Sb2SeTe2, nanosheet by PBE+D3(BJ) (remark: doubtful) => ionisation energy 4.89 eV
ScGeSe2I in I-4m2, -0.8% biaxial strain in the (001) plane by SevenNet-l3i5 (machine-learned potential) => total energy per atom referenced to zero strain 0.794 meV atom⁻¹, average in-plane stress (σxx + σyy)/2 (tensile > 0) -0.512 GPa
Sc2La3N5 in C2/m, +1.5% biaxial strain in the (001) plane by MACE-MPA-0+D3(BJ) (machine-learned potential) => total energy per atom referenced to zero strain 5.576 meV atom⁻¹, average in-plane stress (σxx + σyy)/2 (tensile > 0) 3.788 GPa
CdCaPI in Pmm2, at 1 GPa by HSE06@PBE => theoretical minimum direct band gap 2.371 eV
bismuth-V by PET-OMat-S (machine-learned potential) => relative energy E_rel (reference: R-3m structure) 229.5 meV atom⁻¹
GeSiO4 in Cmmm, +3% biaxial strain in the (001) plane by GW (G₀W₀@PBEsol) => theoretical bandgap energy 5.13 eV
Ag5Ir5YNa in Cmm2 by PET-MAD-S 1.6 (machine-learned potential) (remark: without LO-TO splitting) => highest-frequency Γ mode without LO–TO splitting 264 cm⁻¹
Sb2S3 (antimony sulfide), nanosheet, -2% uniaxial strain in its plane, at right angles to a shortest lattice vector by PBEsol => lattice constant a 3.809 Å, b-axis length 10.49 Å, average nearest-neighbor distance ⟨dNN⟩ 2.512 Å, vertical distance between the top and bottom atoms 5.088 Å, minimum distance from Sb to its nearest neighbors 2.436 Å, longest center-to-vertex distance in the Sb coordination polyhedron 2.894 Å
bcc vanadium, at 20 GPa by LDA => theoretical bandgap energy 0.00 eV [experiment: V (Im-3m) at ambient pressure: band gap = 0 eV (a metal, no gap)]
InAlO3 in Imma by PBEsol => ΔEf -2.31 eV/atom
zinc blende tin carbide in F-43m by PBEsol => electron effective mass 0.08 m₀
PbHgSe2 in P3m1 by LDA => theoretical minimum direct band gap 0.433 eV